* rutile TiO2 (space group P42/mnm), vacancy of Ti, charge -3, spin 1/2, about C1 symmetry, nucleus: Ti with 6 O at 1.75 to 2.14 Å, 1.98 Å from the atom with the most spin: PBEsol on HSE06 geometries (remark: this charge is never the stable one) ⁴⁷Ti Fermi contact term a_iso 2.81 MHz, axial component of the ⁴⁷Ti hyperfine tensor, (A∥ − a_iso)/2 0.15 MHz, ∫(ρ↑ − ρ↓) dV over the atom's Voronoi cell -0.024 electrons
* 4H-SiC, Ti_i center, 4H polytype, charge 0, spin 1, about Cs symmetry, nucleus: Ti with 6 C at 2.13 to 2.36 Å and 6 Si at 2.20 to 2.46 Å, part of the defect and with the most spin: PBEsol on HSE06 geometries (remark: transition-metal guests' couplings missed their lab check; the ground state is unsure; much of the isotropic part may be the PAW potential's error; the orbital term is left out, and may be large) ⁴⁷Ti Fermi contact term a_iso 13.1 MHz
* tetragonal SrTiO3 (space group I4/mcm), vacancy of Ti, charge -3, spin 1/2, about C1 symmetry, nucleus: Ti with 6 O at 1.86 to 2.06 Å, 1.94 Å from the atom with the most spin: PBEsol on HSE06 geometries (remark: this charge is never the stable one; some of the distortion may be the host's own) ⁴⁷Ti Fermi contact term a_iso 3.39 MHz, axial component of the ⁴⁷Ti hyperfine tensor, (A∥ − a_iso)/2 -0.64 MHz, e²qQ/h of ⁴⁷Ti 27.1 MHz, ∫(ρ↑ − ρ↓) dV over the atom's Voronoi cell -0.025 electrons
* beta-Si3N4 (space group #176), (Ti_Si–V_N) defect complex, charge -2, spin 1/2, on the N site with 3 Si at a mean 1.74 Å, about Cs symmetry, nucleus: Ti with 3 N at 2.00 to 2.02 Å, part of the defect and with the most spin: DD-PBE0 on HSE06 geometries (remark: transition-metal guests' couplings missed their lab check; much of the isotropic part may be the PAW potential's error; the orbital term is left out, and may be large) ⁴⁷Ti Fermi contact term a_iso 27.4 MHz